First-principles data

compound, space group, system, method, remark, result
TaRu, Cmmm, -, HSEsol, -, "near-Fermi-level density of states (DOS, window half-width ≈ 0.2 eV) 0.646 states/eV per atom; ⟨vF⟩ 5.335 10⁵ m/s"
half-Heusler MgPdSb, F-43m, "(110) facet, 19.9-Å-thick slab", vdW-DF2, -, "near-Fermi-level density of states (DOS, window half-width ≈ 0.2 eV) 0.453 states/eV per atom"
TiNb2C2, C2/c, "(110) facet, 17.8-Å-thick slab", vdW-DF-cx, -, "near-Fermi-level density of states (DOS, window half-width ≈ 0.2 eV) 0.559 states/eV per atom"
Pd5Ag, -, "film with its surfaces parallel to the (010) planes, thickness of about 12 Å, with substitution of the outermost Pd by Pt", DFT (PBEsol), -, "near-Fermi-level density of states (DOS, window half-width ≈ 0.2 eV) 1.525 states/eV per atom"
CrTiHfN3, P3m1, -, OFR2, not the ground state, "near-Fermi-level density of states (DOS, window half-width ≈ 0.2 eV) 0.353 states/eV per atom; spin polarization P close to the Fermi level -4.90 %; highest spin magnetic moment among all atomic sites 2.161 Bohr magnetons"
Rb3Bi, -, "film with its surfaces parallel to the (110) planes, thickness of about 10 Å, with substitution of the outermost Rb by Na", DFT-LDA, -, "near-Fermi-level density of states (DOS, window half-width ≈ 0.2 eV) 0.556 states/eV per atom"
HfCo2P2, P-3m1, "(11-20) facet, 12.7-Å-thick slab", HSE06 hybrid DFT, -, "near-Fermi-level density of states (DOS, window half-width ≈ 0.2 eV) 0.510 states/eV per atom"
Nb2Se, -, "(100) film, about 14 Å thick", MS-PBEl, -, "near-Fermi-level density of states (DOS, window half-width ≈ 0.2 eV) 0.487 states/eV per atom"
VNbO4, Pbcn, "(010) facet, 17.2-Å-thick slab", DFT (PBEsol), -, "near-Fermi-level density of states (DOS, window half-width ≈ 0.2 eV) 0.466 states/eV per atom; spin polarization P close to the Fermi level 96.66 %; highest spin magnetic moment among all atomic sites 1.378 Bohr magnetons"
Ti6Bi2P, P-62m, "(10-10) facet, 12.5-Å-thick slab", r2SCAN meta-GGA, -, "near-Fermi-level density of states (DOS, window half-width ≈ 0.2 eV) 0.827 states/eV per atom"
Mg4Rh2Ag3, P-3m1, "(10-10) facet, 11.5-Å-thick slab", DFT (PBEsol), -, "near-Fermi-level density of states (DOS, window half-width ≈ 0.2 eV) 0.395 states/eV per atom"
BaMg3, P6_3/mmc, -, r2SCAN meta-GGA, -, "near-Fermi-level density of states (DOS, window half-width ≈ 0.2 eV) 0.945 states/eV per atom"